Simulation summary

[PET-OMat-S (machine-learned potential)] In₃Sc₃YN₇ (I4mm), +3.6% shear strain between [110] and [001]: strain energy per atom = 6.288 meV per atom, shear stress τ = 4.413 GPa